[DFT-r2SCAN] ordered PbS0.25Se0.5Te0.25 [P2/m] (remark: without LO-TO splitting): ω_max(Γ) = 164 cm^-1